Simulation summary

compound & symmetry & theory & result \\
\hline
Cl6 Mg1 Te1 & R-3, rhombohedral & r2SCAN+rVV10 & net moment 0.00 μB per atom \\
P1 Rb1 Zn1 & P6$_3$/mmc, hexagonal & r2SCANh & calculated band gap 1.55 eV \\
Cu1 K2 P1 & Cmcm, orthorhombic & r2SCAN+rVV10 & largest Brillouin figure n⁷p²/ρv 715.7 10⁻⁹ m² s/kg; change of the mean refractive index with pressure 22.56 10⁻³ per GPa; largest stress-optic coefficient 99.1 per TPa; largest acousto-optic figure of merit for longitudinal sound 183.42 10⁻¹⁵ s³/kg \\
C15 CuBe$_2$ & - & r2SCAN meta-GGA & energy of formation -0.15 eV per atom \\
B4 Mn1 Mo2 & Immm, orthorhombic & r2SCAN meta-GGA & density 7.31 g/cm³; energy above competing phases 98 meV/atom; cohesive energy 5.99 eV/atom; states at Fermi level 0.36 per eV per atom \\
LiBaLuS3 & C2/m & DD-r2SCANH with spin-orbit coupling & excess of the least direct gap over the band gap by DD-r2SCANH 0.23 eV \\
Ti2Ru3Sb2 & R3m & r2SCAN meta-GGA & net moment 0.00 μB per atom \\
As1 Ir1 La1 & I4$_1$md, tetragonal & r2SCAN meta-GGA & plasma energy in r2SCAN 3.06 eV; resistivity at 300 K of a square wire 8 nm wide in r2SCAN 123.9 μΩ cm; phonon-limited resistivity at 77 K by Ziman's formula in r2SCAN 23.95 μΩ cm; rise of the phonon-limited resistivity with temperature at 300 K in r2SCAN 0.34 % per K; Drude lifetime of the electrons at 300 K in r2SCAN 4.6 fs; ratio of the highest to the lowest resistivity by direction in r2SCAN 1.11 \\